DFT results

Compound; Symmetry; System; Theory; Remark; Result
AgPdSr2; -; (110)-oriented film, ca. 13 Å thick, outermost silver exchanged for copper; GGA-PBEsol; doubtful; density of states within about 0.2 eV of the Fermi level 0.529 states/eV per atom
(11-20)-oriented ZrKTe2 surface; R3m, no. 160; 8.1 Å slab; r²SCAN; -; "mean distance to the nearest neighbour 2.982 Å; distance between the film's outermost nuclei 7.096 Å; shortest distance between two atoms 2.777 Å"
(10-10)-oriented IrRu2Sc3 surface; P-3m1, no. 164; 11.7 Å slab; PET-OMat-S (machine-learned potential); -; surface energy 2.01 J/m2
BeNa2GeCl6; R3, no. 146; -; evGW@r2SCAN; -; theoretical band gap 7.18 eV